First-principles data

| formula | space group | case | functional | remark | result |
|---|---|---|---|---|---|
| Cr₂BaO₅ | Pmmn | +1.5% uniaxial strain along [001] | PBEsol+DMFT | - | largest lasting moment of a d shell in the paramagnet 1.923 μB; largest instantaneous moment of a d shell 2.290 μB |
| C₉H₅N | P1̄ | at 2 GPa | HSE06+D3(BJ) | doubtful | hole mass (harmonic mean over directions) 3.005 m_e |